Simulation summary

1. amorphous In-Ga-Zn oxide (In:Ga:Zn = 1:1:2), O atom (bonded to 2 In and 2 Zn; 3.20 Å from the defect) at interstitial H (charge +1; as a hydroxyl; nearest metals Zn at 2.5 Å, Zn at 2.6 Å, Zn at 2.6 Å, Zn at 2.9 Å and Zn at 3.0 Å): HSE06 on r²SCAN geometries (remark: such values missed their lab check; a learned potential made the glass; includes a lasting rearrangement of the glass) ¹⁷O quadrupolar coupling constant C_Q 2.62 MHz